Calculated properties

formula & space group & case & experimental value & functional & remark & result \\
\hline
Al5InP4As2 & #156 & - & - & DFT (PBEsol) & - & minimum optical phonon frequency ω_min at the Γ point (imaginary modes negative) 38.11 cm-1 \\
CoB & #62 & shear strain of +4.5% between the [001] and [010] directions & - & PBEsol+DMFT & - & largest long-lived d-shell local moment in the paramagnetic state 0.000 μ_B; instantaneous d-shell moment (maximum over sites) 1.405 μ_B; quasiparticle mass enhancement 1.288 \\
AlTa8 & #139 & +1% biaxial strain parallel to (001), zero out-of-plane strain & - & EAM (force field) & without LO-TO splitting & highest optical phonon frequency at Γ 237 cm-1 \\
AlHI & #71 & at the lattice parameters of InHI & - & PBEsol+SOC & - & calculated minimum direct band gap 1.432 eV \\
MoPt2-type Ni2V & - & +1.6% isotropic strain within the (010) plane & - & HSE06 hybrid DFT & - & calculated E_gap 0.00 eV \\
NiRuCoAl & #47 & - & - & HSE06 hybrid DFT & - & net spin moment 0.89 μ_B/atom \\
Rb4RuO4 & C2/m & - & - & PBEsol+SOC & - & largest local spin magnetic moment μ_spin 1.231 μ_B; maximum magnitude of the site-projected orbital moment 0.035 μ_B \\
AlZnPdRh & #99 & - & - & r²SCAN+D3(BJ)-ATM & - & DOS within ~0.2 eV of E_F 0.285 states/eV per atom; average electron speed at the Fermi level 6.332 10⁵ m/s; Drude ħω_p (rms average over x, y and z) 5.525 eV; Drude ħω_p (ab-plane component) 5.897 eV; mean ρ_0 × λ over crystal directions 13.81 10⁻¹⁶ Ω m²; (ρλ)_ab 11.85 10⁻¹⁶ Ω m² \\
H & #139 & P = 3 GPa & H2 (solid, P63/mmc) at ambient pressure: refractive index 1.13 (at 514 nm, 4.4 K, parahydrogen) & HSE06+BSE & - & E_B of the lowest-lying direct exciton 2.217 eV; energy of the lowest optically active exciton 7.995 eV; refractive index at 589 nm including excitonic effects 1.558 \\
alpha-SnS & Pnma & -1% uniaxial strain along [001] & - & optPBE-vdW & - & strain energy E_s 0.166 meV per atom; stress along the uniaxial loading direction (positive for tension) -0.167 GPa \\
Zn3Cu2O5 & #160 & - & - & DFT-LDA & doubtful: it includes the strain energy of another functional's geometry & E_form -1.26 eV per atom \\
In3Al2As5 & R3m & +4.5% uniaxial strain along [0001] & - & r2SCAN meta-GGA & without LO-TO splitting & highest optical phonon frequency at Γ 345 cm-1 \\
Fe2La2Si2C & #12 & - & - & r2SCAN meta-GGA & - & density ρ 6.113 g/cc; average nearest-neighbor distance 2.193 Å; a 10.93 Å; b lattice parameter 3.998 Å; lattice parameter c 7.110 Å; conventional-cell β 126.8 ° \\
Al5Ag & #47 & - & - & r2SCAN meta-GGA & - & DOS within ~0.2 eV of E_F 0.353 states/eV per atom \\
Al3MoNbTi3 & #99 & - & - & DFT (PBEsol) & - & calculated E_gap 0.00 eV \\
Mn2V3TaTi4 & #38 & +3% strain along [100], no Poisson relaxation & - & HSE06 hybrid DFT & - & calculated E_gap 0.00 eV \\